Boltzmann equation in the hybrid HSE06 gives Y4Ni3ZrO14 [R-3m] (temperature: 300) an average lattice thermal conductivity at 300 K from the Boltzmann transport equation (HSE06) of 3.01 W/m·K, a lattice thermal conductivity along the least conductive direction at 300 K (BTE, HSE06) of 2.90 W/m·K, a κ<sub>ph</sub> anisotropy ratio (max/min, 300 K, HSE06-BTE) of 1.12, an average phonon broadening relative to mode frequency at 300 K from the BTE with the HSE06 hybrid functional of 4.14 % and a relative coherence contribution to the lattice thermal conductivity at 300 K (BTE, HSE06) of 19.82 %.
Boltzmann equation in the hybrid HSE06 predicts that Zn<sub>3</sub>GeP<sub>2</sub>Se<sub>2</sub> [P-4m2, No. 115] (temperature: 300) has an average lattice thermal conductivity at 300 K from the Boltzmann transport equation (HSE06) of 16.72 W/m·K, a lattice thermal conductivity along the least conductive direction at 300 K (BTE, HSE06) of 12.84 W/m·K, a κ<sub>ph</sub> anisotropy ratio (max/min, 300 K, HSE06-BTE) of 1.45, an average phonon broadening relative to mode frequency at 300 K from the BTE with the HSE06 hybrid functional of 0.76 % and a relative coherence contribution to the lattice thermal conductivity at 300 K (BTE, HSE06) of 0.70 %.